| formula | symmetry | system | theory | remark | isotropic hyperfine coupling constant a_iso for ¹¹⁵In [MHz] | axial hyperfine parameter b for indium-115 (with A∥ = a + 2b) [MHz] |
|---|---|---|---|---|---|---|
| InGaZnO4 | P2/m | Hf on In's site next to a vacancy of Zn, Ga and Zn ordered in rows, charge 0, spin 1/2, on the In site with 6 O at a mean 2.19 Å, about C1 symmetry, nucleus: In with 6 O at 2.11 to 2.24 Å, 4.75 Å from the atom with the most spin | HSE06 hybrid DFT | this charge is never the stable one; the isotropic part lacks core polarization | -8.58 | 0.46 |
| bixbyite diindium trioxide | - | Ru incorporated on the In sublattice (Ru_In), charge +2, spin 3/2, on the In site with 6 O at a mean 2.18 Å, about S6 symmetry, nucleus: In with 6 O at 2.10 to 2.33 Å, 3.36 Å from the atom with the most spin, mean of 6 alike | DD-PBE0 on HSE06 geometries | the isotropic part lacks core polarization | 28.9 | 2.65 |